* Mg2ScSn3(100) surface (space group No. 65), 9.0 Å film: r²SCAN+D3(BJ)-ATM work function Φ 3.89 eV
* 1T-tin diselenide (space group No. 164), tungsten substitutional on tin, 1 in 9: r²SCAN+rVV10 a-axis lattice constant 3.832 Å, c 6.157 Å, avg. dopant–NN distance (6 neighbors) 2.545 Å, ΔV/V (per-atom volumes) -1.072 %